wurtzite AlN (space group P63mc), Be on Al's site next to Mg on Al's site, charge 0, spin 1, about C1 symmetry, nucleus: Al with 4 N at 1.83 to 1.89 Å, 1.89 Å from the atom with the most spin by PBEsol on HSE06 geometries => net spin on the atom (in its Voronoi cell) 0.000 electrons
3C-SiC (space group F-43m), B on C's site next to interstitial H, 3C polytype, charge +1, spin 1/2, about C2v symmetry, nucleus: Si with 1 H at 1.72 Å, 3 C at 1.84 to 1.89 Å and 1 B at 2.03 Å, 2.03 Å from the atom with the most spin, mean of 2 alike by DD-PBE0 on HSE06 geometries (remark: probably depends on the cell's size) => net spin on the atom (in its Voronoi cell) 0.002 electrons
HfZrO4 (space group Pc), N on O's site next to Ta on Hf's site, polar orthorhombic phase, Hf and Zr in alternate (001) planes, charge -1, spin 1/2, on the O site with 2 Hf and 2 Zr at a mean 2.19 Å, about C1 symmetry, nucleus: Hf with 7 O at 2.03 to 2.29 Å, 3.82 Å from the atom with the most spin by HSE06 => net spin on the atom (in its Voronoi cell) 0.003 electrons, net d spin on the atom (in its PAW sphere) 0.003 electrons
tetragonal rutile tin dioxide, Nb–Zn defect pair (Nb_Sn–Zn_Sn), charge 0, spin 1/2, about Cs symmetry, nucleus: Sn with 6 O at 2.05 to 2.07 Å, 4.8 Å from the atom with the most spin, mean of 2 alike by HSE06 => net spin on the atom (in its Voronoi cell) 0.000 electrons
m-hafnium oxide, Nb–Si defect pair (Nb_Hf–Si_Hf), charge 0, spin 1/2, about C1 symmetry, nucleus: Nb with 7 O at 2.01 to 2.27 Å, part of the defect and with the most spin by DD-PBE0 on HSE06 geometries => net spin on the atom (in its Voronoi cell) 0.761 electrons
hexagonal lanthanum oxide (space group P-3m1), Cu substitutional on La, charge -1, spin 1/2, about Cs symmetry, nucleus: La with 7 O at 2.34 to 2.94 Å, 5.01 Å from the atom with the most spin by DD-PBE0 on HSE06 geometries => net spin on the atom (in its Voronoi cell) 0.003 electrons
diamond cubic Si (space group Fd-3m), Ga on Si's site next to Te on Si's site, charge 0, spin 1/2, about C3v symmetry, nucleus: Si with 4 Si at 2.35 to 2.36 Å, 5.77 Å from the atom with the most spin, mean of 3 alike by DD-PBE0 on HSE06 geometries (remark: the cell is far too small for this state; sensitive to the k-mesh) => net spin on the atom (in its Voronoi cell) 0.004 electrons
zincblende gallium phosphide, N–vacancy defect pair (N_P–v_Ga), charge -1, spin 1, about C3v symmetry, nucleus: P with 3 Ga at 2.34 to 2.36 Å, with the most spin, mean of 3 alike by r2SCAN on HSE06 geometries => net spin on the atom (in its Voronoi cell) 0.442 electrons
wurtzite GaN (space group P63mc), Ca on Ga's site next to Mn on Ga's site, charge -1, spin 2, about Cs symmetry, nucleus: Mn with 4 N at 1.87 to 2.04 Å, part of the defect and with the most spin by DD-PBE0 on HSE06 geometries => net spin on the atom (in its Voronoi cell) 3.732 electrons
alpha-Al2O3 (space group R-3c), Si on Al's site next to Si on Al's site, charge -1, spin 1/2, about C3 symmetry, nucleus: Si with 3 O at 1.63 Å and 1 Si at 2.15 Å, part of the defect, 2.15 Å from the atom with the most spin by DD-PBE0 on HSE06 geometries (remark: this charge is never the stable one) => net spin on the atom (in its Voronoi cell) 0.004 electrons
zincblende indium phosphide (space group F-43m), Se–vacancy defect pair (Se_P–v_P), charge +1, spin 1/2, about C1 symmetry, nucleus: P with 4 In at 2.55 to 2.56 Å, 2.55 Å from the atom with the most spin by DD-PBE0 on HSE06 geometries (remark: this charge is never the stable one) => net spin on the atom (in its Voronoi cell) 0.071 electrons
m-zirconia, La–vacancy defect pair (La_Zr–v_O), charge -2, spin 1/2, on the O site with 3 Zr at a mean 2.09 Å, about C1 symmetry, nucleus: Zr with 7 O at 2.11 to 2.26 Å, 3.27 Å from the atom with the most spin by PBEsol on HSE06 geometries => net spin on the atom (in its Voronoi cell) 0.118 electrons
zincblende SiGe, Co substitutional on Si, an ordered alloy, charge 0, spin 1/2, about C3v symmetry, nucleus: Si with 4 Ge at 2.39 to 2.40 Å, 3.92 Å from the atom with the most spin, mean of 3 alike by r2SCAN on HSE06 geometries (remark: may be spin-contaminated) => net spin on the atom (in its Voronoi cell) 0.004 electrons